Computed values

Calculations on the gas-phase reaction Ti(OMe)4 + H2 → TiH(OMe)3 + MeOH with PBE0-D3(BJ) (remark: not checked against measurements) yield an enthalpy change of the reaction at 298 K of 132.7 kJ/mol and an entropy change of the reaction at 298 K and 1 bar of 40 J/(mol K).

With RPBE//r²SCAN+rVV10, we obtain for the reaction H(g) → H(surface) on initially bare Ni(111), after adsorbing 9.6 H per nm² (0.62 nm² cell) (remark: r2SCAN+rVV10 missed its lab check; its electronic state is in doubt) a coverage-averaged reaction energy, 0 → this coverage of -2.68 eV.

With transition-state theory on HSE06-D3(BJ)//r²SCAN+rVV10, we obtain for Mo(CO)6 adsorbed on β-Si₃N₄(0001) with 6.0 Si-H/nm² and 6.0 NH/nm² (1.50 nm² supercell) (remark: not checked against measurements) a common logarithm of k_des in s⁻¹ for the molecularly adsorbed species leaving intact at 150 °C of 10.9, a common logarithm of k_des in s⁻¹ for the molecularly adsorbed species leaving intact at 250 °C of 12.0 and a common logarithm of k_des in s⁻¹ for the molecularly adsorbed species leaving intact at 350 °C of 12.7.

Calculations on La incorporated on the Hf sublattice (La_Hf) in HfSiO₄ [I4₁/amd, #141] (most stable geometry for each charge state) with DD-r²SCAN (remark: the supercell may bias an open shell's anisotropy; not checked against measurements) yield a lowest principal elastic dipole moment at charge +1 and EF = Ev (positive sign: defect expands the lattice) of 27.0 eV, a P2 (principal elastic dipole components ordered P1 ≤ P2 ≤ P3, positive = expansive), q = +1, EF = E_VBM of 27.8 eV and a P_max(q = +1, EF = E_VBM), largest eigenvalue of the elastic dipole tensor (positive = expansion) of 39.3 eV.

With harmonic transition-state theory on r²SCAN+rVV10//rev-vdW-DF2, we obtain for the reaction Mo((CH3)3CN)2Cl2* + Si* → Mo((CH3)3CN)2Cl* + SiCl* on Mo(110) (remark: the same calculation in rev-vdW-DF2 missed its lab check on barriers) a log10 of the forward rate constant in s⁻¹ at 200 °C, per site at unit coverages of 1.0, a log10 of the forward rate constant in s⁻¹ at 300 °C, per site at unit coverages of 3.0, a log10 of the forward rate constant in s⁻¹ at 400 °C, per site at unit coverages of 4.4 and a log10 of the reverse rate coefficient in s⁻¹ per surface site at 300 °C, for unit coverages of the reacting species of 8.5.

With r²SCAN+rVV10, we obtain for Hf(NMe2)4 adsorbed on hydroxylated monoclinic HfO2(-111), with 2.3 terminal OH, 2.3 bridging OH and 2.3 H2O per nm² (coverage 0.76 per nm², intact) (remark: at best metastable, as a reacted form is lower in r2SCAN+rVV10; a bond of the surface opens) a deformation energy of the substrate of 0.84 eV, a distortion energy of the adsorbate, E_dist,ads of 1.31 eV, an interaction energy of adsorbate and substrate frozen in their adsorbed geometries of -3.87 eV and a non-local dispersion part of the adsorption energy of -1.02 eV.

With r²SCAN+rVV10, we obtain for thiophene adsorbed on Si0.5Ge0.5(100)-(2×1), with one H on each dimer atom (molecular adsorbate, areal density 0.82 nm⁻²) (remark: one random arrangement of the alloy) a minimum nonbonded S(ads)···H(surf) distance of 2.94 Å.

Calculations on vanadium occupying one W lattice site in 2H-WSe₂ (free-standing monolayer, εxx = εyy = +2%) with HSE06 (remark: such sites, shapes and spins missed their lab check) yield a M_tot (spin only, q = +1) of 2 μ_B, a nearest-neighbour V–Se distance in charge state +1 of 2.51 Å, a net Bader charge of V in the +1 charge state of 1.31 e, a M_tot (spin only, q = 0) of 1 μ_B, a nearest-neighbour V–Se distance in charge state 0 of 2.49 Å and a net Bader charge of V in the 0 charge state of 1.31 e.

With transition-state theory with Eckart tunneling on PBE0-D3(BJ)//ωB97X-D3(BJ), we obtain for the gas-phase abstraction Pt(MeCp)(CH3)3 + OH → Pt(cyclo[C(CH2)CHCHCHCH])(CH3)3 + H2O (remark: not checked against measurements) a log10 rate constant (cm3 molecule-1 s-1, 100 °C, high-P limit) of -11.7, a log10 rate constant (cm3 molecule-1 s-1, 200 °C, high-P limit) of -12.0, a log10 rate constant (cm3 molecule-1 s-1, 300 °C, high-P limit) of -12.2 and a log10 rate constant (cm3 molecule-1 s-1, 400 °C, high-P limit) of -12.3.

Calculations on I-atom loss on electron ionization of gaseous WO₂I (products: WO₂⁺ + I + 2 e⁻) with CCSD(T)//ωB97X-D3(BJ) (remark: not checked against measurements; some of this molecule's thresholds have a large triples correction) yield a thermodynamic threshold (T = 0 K) of 12.04 eV.

With HISS, we obtain for missing oxygen atom in amorphous In-Ga-Zn oxide with In, Ga and Zn in the atomic ratio 4:2:3 (average over samples, Fermi energy at the conduction band bottom, with respect to ½O₂) (remark: a learned potential made the glass; not checked against measurements) a minimum formation energy among the sites for charge +2 of 2.77 eV and a minimum formation energy among the sites for charge 0 of 2.78 eV.

Calculations on polar Pca2₁ HfO₂ with cation-site fractions of 6.25% La and 6.25% Nb (zero stress, single Hf₂₈La₂Nb₂O₆₄ SQS cell, homogeneous polarization switching with polar and spacer layers interchanged) with r²SCAN+rVV10 (remark: this method missed its lab check; another path to the same state is lower; real films switch at far lower fields) yield an intrinsic coercive field from the maximum slope of the switching path, forward of 12.1 MV/cm and an intrinsic coercive field from the maximum slope of the switching path, backward of 13.2 MV/cm.

Calculations on interstitial C (Cᵢ) in cobalt silicide CoSi₂ [Fm3̄m, #225] (one host Co atom pushed out of its lattice position) with RPBE (remark: not checked against measurements) yield a defect formation energy relative to the lowest-energy C site at the Co-rich limit where a native defect becomes spontaneous of 0.18 eV, a defect formation energy relative to the lowest-energy C site at the Si-rich limit where a native defect becomes spontaneous of 1.09 eV and a ΔEf relative to the most stable C site (midpoint chemical potentials) of 0.63 eV.

Calculations on an O atom (bonded to 2 In and 1 Ga; 2.77 Å from the defect) at an O vacancy holding one H (charge +1; as H on metal; the missing O was bonded to 2 In and 1 Ga; nearest metals Ga at 1.9 Å, In at 2.0 Å, In at 2.1 Å, Ga at 3.4 Å and In at 3.6 Å) in amorphous In-Ga oxide (In:Ga = 2:1) with r²SCAN (remark: such values missed their lab check; a learned potential made the glass) yield a ¹⁷O quadrupole coupling C_Q (eQV_zz/h) of 5.45 MHz and a quadrupole asymmetry parameter η of 0.50.

Calculations on an interstitial Ru in organosilicate glass (SiCOH), CH3/Si = 1/3 (for q = +2, averaged over cells with only the lowest-energy site of each counted) with r²SCAN (remark: this method missed its lab check; the glass is a bond-switching model) yield a shortest interatomic distance from Ru of 2.07 Å.

With PBE0-D3(BJ)//ωB97X-D3(BJ), we obtain for the gas-phase dissociative ionization e⁻ + SnCl(OH)3 → Sn(OH)3 + Cl⁺ + 2 e⁻ (remark: not checked against measurements) a thermodynamic threshold (T = 0 K) of 16.64 eV.

With r²SCAN+rVV10, we obtain for the ligand transfer F* + GeCl4 → Cl* + GeFCl3, which hands Cl to a top Al atom (originally bonded to 3 O and 3 F) on fluorinated α-Al2O3(0001), with 15.3 F per nm² (1.37 nm² cell) a TS Bader partial charge on the reacting Al atom of 2.61 e, a TS Bader partial charge on the reacting F atom of -0.81 e, a TS Bader partial charge on the reacting Ge atom of 2.06 e and a TS Bader partial charge on the reacting Cl atom of -0.69 e.

With r²SCAN ΔSCF on r²SCAN+rVV10 geometries, we obtain for an N atom (in C2H6N; bonded to 2 C, and to Si of the surface) of reacted Sn(NMe2)4 (split into C4H12N2Sn (with no bond to the surface), C2H6N (on Si) and C3H9N (with CH3 from the slab, with no bond to the surface)) on α-cristobalite SiO2(101) with 2.4 OSiMe3 and 2.4 OH per nm² (coverage 0.61 per nm²) (remark: not checked against measurements; one of several forms of this termination; other products may be lower) a N 1s CLS w.r.t. N coordinated to 2 C and 1 Sn in a free Sn(NMe2)4 molecule of -0.59 eV, an initial-state N 1s CLS (ref.: N bonded to 2 C and Sn in gas-phase Sn(NMe2)4) of -0.06 eV and a final-state (screening) part of the N 1s shift (relative to N bonded to 2 C and Sn in gaseous Sn(NMe2)4) of -0.53 eV.

With ωB97M-V//ωB97X-D3(BJ), we obtain for the gas-phase dissociation Si(OMe)3(OAc)⁺ → Si(OMe)3⁺ + OAc (remark: not checked against measurements) a ΔE_diss(0 K) of 2.15 eV.

Calculations on the gas-phase reaction BCl2(NH2) → BCl(NH2) + Cl with CCSD(T)//PBE0-D3(BJ) (remark: not checked against measurements) yield a ΔH_diss(298 K) of the bond of 498.5 kJ/mol.

Calculations on a single Ru atom adsorbed on Au(111) with transition-state theory on PBEsol with r²SCAN+rVV10's prefactor (remark: the same calculation in r2SCAN+rVV10 missed its lab check on barriers; only a scale, as the barrier is under 3 kT) yield an adatom hop rate per path along the easy diffusion direction at 250 °C of 2.7e+11 s⁻¹ and an adatom hop rate per path along the easy diffusion direction at 400 °C of 4.4e+11 s⁻¹.

With HSE06 on r²SCAN geometries, we obtain for an O atom (bonded to 1 In, 1 Ga and 1 Zn; 3.34 Å from the defect) at an O vacancy (charge +2; the missing O was bonded to 2 In and 2 Zn; nearest metals In at 2.0 Å, Zn at 2.5 Å, In at 2.6 Å, Zn at 3.1 Å and Zn at 3.3 Å) in amorphous InGaZnO4 of low density (5.53 g/cm³) (remark: such values missed their lab check; a learned potential made the glass; includes a lasting rearrangement of the glass) a ¹⁷O quadrupole coupling C_Q (eQV_zz/h) of -4.42 MHz.

Calculations on CH₃OH on EtCp-precovered Ru(0001) (1.9 EtCp/nm²) (surface cell area 1.59 nm²) with r²SCAN+rVV10//rev-vdW-DF2 (remark: the same calculation in rev-vdW-DF2 missed its lab check on clean surfaces; the clean surface's cell may differ in width; it binds differently on the clean surface) yield a coverage-induced change in adsorption energy from the clean surface (positive if weaker) of 0.29 eV.

With LC-ωPBE-D3(BJ)/SMD//B3LYP-D4 with no outer waters, we obtain for the aqueous conversion of [Ce(SO4)2(OH)(H2O)5]²⁻ (dodecahedral, doublet, ligand bound by 2 sulfuryl O) to [Ce(SO4)2(OH)(H2O)3]²⁻ (pentagonal bipyramidal, doublet, ligand bound by 3 sulfuryl O) (balanced by liquid water; ligand, in any protonation state: sulfate) (remark: not checked against measurements) a change in standard Gibbs free energy at 25 °C of -21.7 kJ/mol.